* CeAuGe [P63mc], (10-13) surface: r²SCAN surface energy per unit area 1.14 J/m²